1. PtS2, substitutional aluminum on the platinum site in a sheet, 14.3% Al: PBE (remark: doubtful) net spin moment of the cell 0.000 μB, largest spin moment on one atom 0.000 μB
2. 3C-SiC (F-43m, No. 216), substitutional indium on the silicon site, 1 in 16: r2SCAN (remark: doubtful) net spin moment of the cell 0.343 μB, largest spin moment on one atom 0.028 μB
3. Al2Zn3S6 (R3, No. 146), substitutional arsenic on the sulfur site (site 3 of 4), 1 in 18: mBJ net spin moment of the cell 1 μB, largest spin moment on one atom 0.412 μB
4. L-SbOF (Pnma), S substituting for F, 1 in 8: PBE+D3(BJ) net spin moment of the cell 1 μB, largest spin moment on one atom 0.350 μB